a-InGaZnO4 with 6.9 OH/nm², etch step *Zn + *OH + HF(g) + NH3(g) → *Zn-F + H2O(g) + NH3(g) (HF turning OH into H2O, with NH3 as the proton's relay, with its F going to Zn), 1.16 nm² cell by r²SCAN+rVV10 (remark: not checked against measurements; one patch of a glass that a learned potential made; the surface is metastable, as it has a lower form) → co-adsorption energy of both molecules before reaction (negative if bound) -1.61 eV, reaction energy (from the separated reactants to the separated products) 0.23 eV, reaction energy (from the separated reactants to the separated products, at the best site found) -0.33 eV
amorphous SiO2 with 1.4 free OH per nm², etch step (*O)SiF3 + HF(g) + HF(g) → *OH + HF(g) + SiF4(g) (HF breaking the last Si-O back bond, with a second HF as the proton's relay; once the site has reacted with 2 HF), at the Si that starts bonded to F at 1.56, F at 1.57, F at 1.58 and O at 1.59 Å, whose 1.59 Å bond breaks, 1.45 nm² cell by HSE06-D3(BJ)//r²SCAN+rVV10 with a ωB97M-V cluster correction (remark: not checked against measurements; one patch of a glass that a learned potential made; one site of one small amorphous model; the surface is metastable, as it has a lower form) → co-adsorption energy of both molecules before reaction (negative if bound) -1.11 eV, reaction energy (from the separated reactants to the separated products) 0.10 eV, reaction energy (from the separated reactants to the adsorbed products, before desorption) -0.79 eV, desorption energy of both gaseous products 0.89 eV